DFT-LDA gives a nanosheet of orthorhombic MgSn$_{3}$O$_{4}$ [Pmm2] (2-layer) (remark: doubtful) an ionization energy of 5.01 eV. HSE06@PBE predicts that the rhombohedral InGaS$_{3}$(11$\bar{2}$0) surface [R3c] (t$_{film}$ = 12.7 Å) has an ionization energy of 7.30 eV. DFT (PBEsol) gives a (11-20) film of In2PSb (about 9 Å thick ({110} on the underlying cubic axes)) an ionization energy of 4.87 eV. PBE+D3(BJ) predicts that the 15R-zinc monosulfide(11$\bar{2}$0) surface (t$_{film}$ = 5.8 Å) has an ionization energy of 6.02 eV. In the lab, ZnS (phase not stated) shows an ionisation energy of 7.5 eV. HSE06 hybrid DFT gives the germanium(001) surface (4.3 Å layer with hydrogen surface passivation) an ionization energy of 5.98 eV. DFT (PBEsol) gives a sheet of InGaSe2 (remark: doubtful) an ionization energy of 5.84 eV. PBE+D3(BJ) gives a nanosheet of rhombohedral Zr$_{2}$TiS$_{3}$Se$_{3}$ [R3] (1-layer) an ionization energy of 5.57 eV. DFT (PBEsol) gives a (001)-oriented film of germanium(IV) oxide (~7 Å thick, outermost Ge replaced by Sn) an ionization energy of 5.69 eV.